Within LDA, zinc-blende InP (F-43m) (-2% biaxial strain in the (001) plane) is found to have a lowest optical phonon at the zone centre (negative if imaginary) of 312.5 cm⁻¹.
Within PET-OMAD-S (machine-learned potential), tetragonal CuSr2CBr (P4/mmm) is found to have a lowest optical phonon at the zone centre (negative if imaginary) of 20.58 cm⁻¹.
MgGa2GeN4 (I-4) was studied in PBEsol, where its lowest optical phonon at the zone centre (negative if imaginary) equals 198.9 cm⁻¹ and its mean electronic relative permittivity equals 5.652.
tetragonal Pb2ZrSnO6 (P4mm) was studied in SevenNet-l3i5 (machine-learned potential), where its lowest optical phonon at the zone centre (negative if imaginary) equals -73.43 cm⁻¹.
monoclinic TiHf2TaO8 (P2) was studied in MACE-MPA-0 (machine-learned potential), where its lowest optical phonon at the zone centre (negative if imaginary) equals 73.67 cm⁻¹.
tetragonal ordered K0.5Na0.5TaSe3 (P4/mmm) was studied in SevenNet-l3i5 (machine-learned potential), where its lowest optical phonon at the zone centre (negative if imaginary) equals -91.28 cm⁻¹.
Within LDA, tetragonal ordered Ba0.5Ca0.5TiO3 (I-42m) is found to have a lowest optical phonon at the zone centre (negative if imaginary) of -90.10 cm⁻¹, a mean electronic relative permittivity of 6.555 and a long-wavelength refractive index (mean over directions) of 2.560.
Within SevenNet-0 (machine-learned potential), cubic MgHgBi (F-43m) is found to have a lowest optical phonon at the zone centre (negative if imaginary) of 74.20 cm⁻¹.
cubic NiCu2Al (F-43m) was studied in PET-MAD-S 1.6 (machine-learned potential), where its lowest optical phonon at the zone centre (negative if imaginary) equals 174.4 cm⁻¹.
Within PBE+D3(BJ), trigonal ordered In0.5Ga0.5Se0.5Te0.5 (P-3m1) (-1% biaxial strain in the (0001) plane) is found to have a lowest optical phonon at the zone centre (negative if imaginary) of 17.73 cm⁻¹.
Within PBE, cubic Ca2OsH6 (Fm-3m) (+2% biaxial strain in the (110) plane) is found to have a lowest optical phonon at the zone centre (negative if imaginary) of 145.6 cm⁻¹.
L12 AuCu3 (+3% uniaxial strain along [001], other dimensions held) was studied in AM05, where its lowest optical phonon at the zone centre (negative if imaginary) equals 121.3 cm⁻¹.
Within PET-OMat-S (machine-learned potential), rhombohedral CuRuSeTe (R3m) is found to have a lowest optical phonon at the zone centre (negative if imaginary) of 61.12 cm⁻¹.
Within SevenNet-l3i5 (machine-learned potential), hexagonal ordered ZnTe0.5Se0.5 (P-6m2) is found to have a lowest optical phonon at the zone centre (negative if imaginary) of -62.61 cm⁻¹.
Within PET-OMat-S+D3(BJ) (machine-learned potential), monoclinic In3Sb3Se4Te5 (Cm) is found to have a lowest optical phonon at the zone centre (negative if imaginary) of 38.95 cm⁻¹.
Within PET-MAD-S 1.6+D3(BJ) (machine-learned potential), Co2GeSi (P21) (+1.2% uniaxial strain along [001]) is found to have a lowest optical phonon at the zone centre (negative if imaginary) of 121.7 cm⁻¹.
Within PBEsol, beta-tin Ge (I41/amd) is found to have a lowest optical phonon at the zone centre (negative if imaginary) of 70.84 cm⁻¹.
cubic disodium molybdate (Fd-3m) (+1% biaxial strain in the (001) plane) was studied in r2SCAN, where its lowest optical phonon at the zone centre (negative if imaginary) equals 116.1 cm⁻¹, its mean electronic relative permittivity equals 2.789, its long-wavelength refractive index (mean over directions) equals 1.670 and its birefringence (extraordinary less ordinary index) equals -0.006. Measurements on unstrained Na2MoO4 (Fd-3m) find a refractive index of 1.714.
hexagonal InAlO3 (P6_3/mmc) was studied in PBEsol, where its lowest optical phonon at the zone centre (negative if imaginary) equals 91.03 cm⁻¹ and its mean electronic relative permittivity equals 3.954.
Within r2SCAN, rhombohedral ordered CdSe0.5Te0.5 (R3m) is found to have a lowest optical phonon at the zone centre (negative if imaginary) of 30.82 cm⁻¹.
cubic LiLaSn2O6 (Fm-3m) was studied in PBE, where its lowest optical phonon at the zone centre (negative if imaginary) equals -245.5 cm⁻¹, its mean electronic relative permittivity equals 4.586, its long-wavelength refractive index (mean over directions) equals 2.141 and its birefringence (extraordinary less ordinary index) equals 0.000.
trigonal InGaAlAs3 (P3m1) was studied in PET-OMat-S (machine-learned potential), where its lowest optical phonon at the zone centre (negative if imaginary) equals 44.01 cm⁻¹.
Within PBEsol, ZrZn3 (Pm-3m) is found to have a lowest optical phonon at the zone centre (negative if imaginary) of 114.7 cm⁻¹.
zinc-blende indium(III) arsenide (F-43m) (-3% biaxial strain in the (001) plane, other dimensions held) was studied in revPBE+D3(BJ) (remark: doubtful: the smearing may have much effect on the result), where its lowest optical phonon at the zone centre (negative if imaginary) equals 233.7 cm⁻¹.